DFT results

Compound  Symmetry  Case  Functional  Result
monoclinic TiLi₅P₃  C2/m, No. 12  -  r2SCAN+rVV10  calculated Kane energy EP of the lowest direct interband transition 0.00 eV
orthorhombic potassium tin tribromide  Cmcm, No. 63  -  r2SCAN+rVV10  calculated Kane energy EP of the lowest direct interband transition 2.01 eV
tetragonal Cu₂BaO₂  I4₁/amd, No. 141  -  r2SCAN  calculated Kane energy EP of the lowest direct interband transition 0.00 eV
monoclinic Cu₃Y₆I₂₅  Cm, No. 8  gap: HSE06, wavelength: 589, thickness: 500  r2SCAN+rVV10  calculated Kane energy EP of the lowest direct interband transition 0.00 eV
cubic BaCsAs  F4̄3m, No. 216  -  r2SCAN+rVV10  calculated Kane energy EP of the lowest direct interband transition 0.18 eV
POBr9  P21/m  -  r2SCAN+D4  calculated Kane energy EP of the lowest direct interband transition 0.01 eV
monoclinic magnesium tetraphosphide  P2₁/c, No. 14  -  r2SCAN+rVV10  calculated Kane energy EP of the lowest direct interband transition 0.00 eV
tetragonal Ti₂BaNa₂N₄  I4₁/acd, No. 142  -  r2SCAN  calculated Kane energy EP of the lowest direct interband transition 0.00 eV
Rb4ZnO3  P-1  -  r2SCAN+rVV10  calculated Kane energy EP of the lowest direct interband transition 0.47 eV
LuCdInSe3  Cmcm  -  r2SCAN+rVV10  calculated Kane energy EP of the lowest direct interband transition 0.98 eV; calculated absorption onset relative to the band gap 0.18 eV
rhombohedral Re₂Cs₂S₅  R3̄c, No. 167  -  r2SCAN+rVV10  calculated Kane energy EP of the lowest direct interband transition 0.00 eV
cubic NiK₂Cl₆  Fm3̄m, No. 225  -  r2SCAN+rVV10  calculated Kane energy EP of the lowest direct interband transition 0.00 eV; calculated absorption onset relative to the band gap 0.71 eV
tetragonal thorium germanate  I4₁/a, No. 88  -  r2SCAN  calculated Kane energy EP of the lowest direct interband transition 1.42 eV
orthorhombic CdLuCsTe₃  Cmcm, No. 63  -  r2SCAN+rVV10  calculated Kane energy EP of the lowest direct interband transition 0.03 eV; calculated absorption onset relative to the band gap 0.40 eV
K2CdGe2F12  P-4  gap: G0W0, wavelength: 193, thickness: 500  r2SCAN  calculated Kane energy EP of the lowest direct interband transition 0.00 eV
RbKNa2Te4  P-6m2  -  r2SCAN  calculated Kane energy EP of the lowest direct interband transition 0.00 eV
trigonal antimony sulfide iodide  P3m1, No. 156  -  r2SCAN+rVV10  calculated Kane energy EP of the lowest direct interband transition 1.93 eV; calculated absorption onset relative to the band gap 0.01 eV
monoclinic HfLu₂K₂O₆  C2/m, No. 12  gap: HSE06, wavelength: 589, thickness: 500  r2SCAN+rVV10  calculated Kane energy EP of the lowest direct interband transition 2.87 eV
Cs2TeO3  P-3  -  r2SCAN  calculated Kane energy EP of the lowest direct interband transition 0.25 eV
rhombohedral germanium monoselenide  R3m, No. 160  -  r2SCAN+rVV10  calculated Kane energy EP of the lowest direct interband transition 1.20 eV; calculated absorption onset relative to the band gap 0.09 eV
monoclinic potassium disulfate  C2, No. 5  -  r2SCAN  calculated Kane energy EP of the lowest direct interband transition 0.01 eV
delafossite copper indium oxide  R3̄m, No. 166  -  r2SCAN  calculated Kane energy EP of the lowest direct interband transition 0.00 eV
tetragonal In₂TeSe₂  I4₁md, No. 109  -  r2SCAN+rVV10  calculated Kane energy EP of the lowest direct interband transition 5.11 eV; calculated absorption onset relative to the band gap 0.06 eV
orthorhombic YSBr  Pmmn, No. 59  -  r2SCAN  calculated Kane energy EP of the lowest direct interband transition 0.00 eV